Computed values

Task: estimate the r2SCAN result for tetragonal Ag2Fe2Rh8Al3Ga in #139.
Answer: calculated band gap 0.00 eV

Task: estimate the LDA (VWN) result for monoclinic BiSbSSe2 in #6.
Answer: calculated band gap 0.37 eV

Task: estimate the HISS result for a 2D sheet of orthorhombic calcium tin oxide (CaSn2O3) in #62 (2 layers).
Answer: calculated band gap 2.74 eV

Q: What does HSE06 give for Hf6MnVN2 in Amm2?
A: The calculated band gap is 0.00 eV.

Q: What does HSE06 give for the (010) surface of Ni5Al in Pmmn (11.1 Å film)?
A: The calculated band gap is 0.00 eV.

Task: estimate the r2SCAN+D3(BJ) result for monoclinic WMo2Se3Te3 in #8.
Answer: calculated band gap 0.95 eV

Task: estimate the HSE06 result for the (110) surface plane of cubic Ta-Mo-Ni-Al compound TaMoNiAl in #216 (8.7 Å film).
Answer: calculated band gap 0.00 eV

Task: estimate the r2SCAN result for Al4GaP3As2 in Cm.
Answer: calculated band gap 1.59 eV

Q: What does r2SCAN give for the (010) surface plane of orthorhombic Sc5PS4 in #71 (10.3 Å film)?
A: The calculated band gap is 0.00 eV.

Task: estimate the r2SCAN result for a thin (001)-oriented layer of CsBH4 (about 14 Å thick (on the ordered crystal's own axes)).
Answer: calculated band gap 5.86 eV

Q: What does HSE06 give for rhombohedral palladium cobalt copper oxide (Pd4CoCu3O8) in #166?
A: The calculated band gap is 0.00 eV.

Q: What does SCAN+rVV10 give for the (11-20) surface plane of rhombohedral ordered AlP0.5As0.5 in #166 (7.2 Å film) (remark: doubtful: the gap is so narrow that the bands may be crossed or inverted)?
A: The calculated band gap is 0.07 eV.